Calculated properties

r2SCAN meta-GGA run on GeTe2 in Fdd2, -1.5% biaxial strain in the (001) plane finished: longest distance from Ge to its first shell of neighbours = 2.604 Å, strain normal to the (001) plane = 1.620 %
rVV10 run on monoclinic CaGe₃S₄ in Pm, +1.2% isotropic strain within the (010) plane finished: longest distance from Ge to its first shell of neighbours = 3.166 Å, strain normal to the (010) plane = -0.664 %
r2SCAN meta-GGA run on BaCu2GeSe4 in I222, +0.75% biaxial strain in the (001) plane finished: longest distance from Ge to its first shell of neighbours = 2.384 Å, strain normal to the (001) plane = -0.621 %
r2SCAN meta-GGA run on orthorhombic SrCaIr₄Ge₄ in Cmmm finished: longest distance from Ge to its first shell of neighbours = 2.730 Å
r2SCAN meta-GGA run on Sn2GePb5 in Cmm2, +1% biaxial strain in the (001) plane finished: longest distance from Ge to its first shell of neighbours = 2.800 Å, strain normal to the (001) plane = -1.224 %
r2SCAN meta-GGA run on monoclinic Si₆CSn₂Ge₃ in C2, -0.8% isotropic strain within the (001) plane finished: longest distance from Ge to its first shell of neighbours = 2.524 Å, strain normal to the (001) plane = 0.471 %
r2SCAN meta-GGA run on Sn2Si2CGe3 in Amm2, at 2 GPa finished: longest distance from Ge to its first shell of neighbours = 2.578 Å, change in volume = -2.452 %
r2SCAN meta-GGA run on Cu2GeS2Se in Imm2, +0.5% biaxial strain in the (001) plane finished: longest distance from Ge to its first shell of neighbours = 2.467 Å, strain normal to the (001) plane = -0.600 %